DFT results

r2SCAN predicts that an In atom (bonded to 6 O; 3.26 Å from the defect) at interstitial H (charge -1; as a hydroxyl; nearest metals Zn at 2.5 Å, In at 2.7 Å, In at 2.9 Å, In at 2.9 Å and In at 3.1 Å) in amorphous ternary oxide containing indium and zinc in a mole ratio of 5 to 1 (remark: not checked against measurements; a learned potential made the glass; it may ionize in a larger cell; metals trap two of the electrons, and in HSE06 such forms are almost never as stable as charge +1; includes a lasting rearrangement of the glass; without the cell's charged background, about 0.2 eV higher per unit of positive charge; with the core hole its sign may differ) has an initial-state In 1s core-level binding energy shift relative to the In average in the defect-free film of -0.30 eV and an initial-state ΔBE(In 1s) vs. the same atom without the defect of 0.09 eV.